Simulation summary

Neutral gallium on the aluminum site (Ga_Al) in InGa3Al2P6 [#21] (24-atom cell, from the pure elements) was studied in PBEsol, where its defect formation energy equals 0.35 eV.

Within HSE06, P substituting for C in Al4CO4 [Cmc21] (1 in 6) is found to have a calculated widest band gap in the vicinity of the Fermi level of 4.774 eV and a calculated occupied-unoccupied gap of 0.000 eV.

Within r2SCAN, K2LiNiF6 [#225] (remark: doubtful: the cell isn't fully relaxed) is found to have a density of states within about 0.4 eV of the Fermi energy of 0.257 states/eV per atom, a spin polarization near the Fermi level of 99.54 % and a maximum local spin moment of 0.969 Bohr magnetons.

The (100) surface of Ca2SnS4 [Pbam] (7.0 Å film) was studied in r2SCAN+D3(BJ), where its electron affinity (EA) equals 4.19 eV.